First-principles data

Compound	Symmetry	Functional	Relative width of the superconducting gap distribution on the Fermi surface in r2SCAN, with any spin-orbit coupling correction [%]	Intrinsic London penetration depth from r²SCAN, with any correction for spin-orbit coupling [nm]	Clean-limit coherence length (r2SCAN, with any SOC correction) [nm]	λ⟨ω²⟩ [meV²]	Logarithmic moment ω_log of the Eliashberg spectral function at the r2SCAN level, after any spin-orbit correction [meV]
PrMg2Rh	Cmcm	DFT (r2SCAN)	73	73	341	97	10.5